formula	space group	case	functional	Br Bader charge [e]	Bader atomic volume of bromine [Å³]
tantalum monocarbide	Fm-3m, No. 225	Br bound to the Ta vacancy, Br coordinated by 5 Ta and 9 C, host C displaced from the lattice sites	r²SCAN	-0.68	17.4
platinum dialuminide	Fm-3m, No. 225	interstitial Br (Br_i) diffusion, resting state Br_Pt plus kicked-out Pt, rate-limiting saddle of three-dimensional migration, CN = 6 Al + 2 Pt, off-lattice host Al	r²SCAN	-0.72	21.9
dinickel silicide	Pnma, No. 62	interstitial Br (Br_i) diffusion, relaxed state Br sitting on a Si site, Si expelled, highest migration saddle along [010], Br surrounded by 7 Ni and 2 Si, host Ni and Si atoms moved off lattice positions	r²SCAN	-0.60	15.5